{"compound": "M-YTaO4", "space_group": "C2/c", "system": "V substituting for Ta, 1 in 4", "method": "HSE06", "unit-cell parameter a [Å]": 7.006, "cell parameter along the b axis [Å]": 10.99, "cell length c [Å]": 5.027, "average distance from the dopant site to its 4 nearest neighbors [Å]": 1.736, "atomic volume change ΔΩ/Ω0 [%]": -0.642}
{"compound": "MnPd5Ga intermetallic", "space_group": "No. 123", "system": "nickel substitutional on palladium (12-fold site), on 1 of 20 sublattice sites", "method": "PBEsol", "unit-cell parameter a [Å]": 3.923, "cell length c [Å]": 6.792, "average distance from the dopant site to its 12 nearest neighbors [Å]": 2.701, "atomic volume change ΔΩ/Ω0 [%]": -0.945}
{"compound": "ScAg2In4", "space_group": "P4/mmm", "system": "Cd substituting for In, 1 in 16", "method": "r2SCAN", "unit-cell parameter a [Å]": 4.668, "cell length c [Å]": 7.070, "average distance from the dopant site to its 11 nearest neighbors [Å]": 3.096, "atomic volume change ΔΩ/Ω0 [%]": -0.250}
{"compound": "cadmium(II) sulfide", "space_group": "No. 59", "method": "r2SCAN", "unit-cell parameter a [Å]": 4.187, "cell parameter along the b axis [Å]": 12.89, "cell length c [Å]": 6.162}
{"compound": "stannite Cu2CdSnS4", "space_group": "I-42m", "system": "I substituting for S, 1 in 16", "method": "r2SCAN", "unit-cell parameter a [Å]": 5.634, "cell length c [Å]": 11.07, "average distance from the dopant site to its 4 nearest neighbors [Å]": 2.854}
{"compound": "LuFe4B (lutetium iron boride)", "space_group": "No. 191", "method": "PBEsol", "unit-cell parameter a [Å]": 4.910, "cell length c [Å]": 6.923, "measured": "a = 4.994 Å (CeCo4B type, 298 K)"}
{"compound": "Ti2PS2", "space_group": "No. 166", "system": "vanadium substitutional on titanium, on 1 of 14 sublattice sites", "method": "r2SCAN+D3(BJ)", "unit-cell parameter a [Å]": 3.434, "cell length c [Å]": 25.68, "average distance from the dopant site to its 6 nearest neighbors [Å]": 2.439, "atomic volume change ΔΩ/Ω0 [%]": -0.063}
{"compound": "Na2YAgI6 (sodium yttrium silver iodide)", "space_group": "No. 146", "method": "r2SCAN", "unit-cell parameter a [Å]": 7.862, "cell length c [Å]": 21.99}
{"compound": "CsCl-type IrAl", "system": "lithium substitutional on iridium, on 1 of 16 sublattice sites", "method": "r2SCAN", "unit-cell parameter a [Å]": 2.990, "average distance from the dopant site to its 8 nearest neighbors [Å]": 2.551, "atomic volume change ΔΩ/Ω0 [%]": -0.306}
{"compound": "In7N2P3As2", "space_group": "No. 1", "method": "r2SCAN", "unit-cell parameter a [Å]": 4.035, "cell parameter along the b axis [Å]": 6.967, "cell length c [Å]": 12.01}
{"compound": "EuRhAl4Ge2 (europium rhodium aluminum germanide)", "space_group": "No. 123", "method": "PBEsol", "unit-cell parameter a [Å]": 4.178, "cell length c [Å]": 8.341, "calculated density [g/cc]": 5.793, "average nearest-neighbor distance [Å]": 2.573, "average nearest-neighbor distance around Ge (CN = 5) [Å]": 2.582}
{"compound": "Ba2IrO4", "space_group": "I4/mmm", "system": "Te substituting for Ir, 1 in 5", "method": "r2SCAN", "unit-cell parameter a [Å]": 4.064, "cell length c [Å]": 13.37, "average distance from the dopant site to its 6 nearest neighbors [Å]": 2.109, "atomic volume change ΔΩ/Ω0 [%]": 2.797}
{"compound": "PtPdCuSn intermetallic", "space_group": "No. 119", "system": "gold substitutional on platinum, on 1 of 8 sublattice sites", "method": "r2SCAN", "unit-cell parameter a [Å]": 4.074, "cell length c [Å]": 7.487, "average distance from the dopant site to its 12 nearest neighbors [Å]": 2.824, "atomic volume change ΔΩ/Ω0 [%]": 0.731}
{"compound": "ordered LaIr2As0.5P1.5", "space_group": "No. 115", "system": "germanium substitutional on arsenic, on 1 of 4 sublattice sites", "method": "r2SCAN", "unit-cell parameter a [Å]": 4.214, "cell length c [Å]": 9.781, "average distance from the dopant site to its 4 nearest neighbors [Å]": 2.422, "atomic volume change ΔΩ/Ω0 [%]": -0.110}
{"compound": "Ta3Mo5", "space_group": "R3m", "method": "r2SCAN", "unit-cell parameter a [Å]": 4.526, "cell length c [Å]": 22.17}
{"compound": "LaIrSiN", "space_group": "No. 129", "system": "oxygen substitutional on nitrogen, on 1 of 8 sublattice sites", "method": "r2SCAN", "unit-cell parameter a [Å]": 4.021, "cell length c [Å]": 8.202, "mean shortest interatomic distance from the doping site [Å]": 1.730, "atomic volume change ΔΩ/Ω0 [%]": -0.030}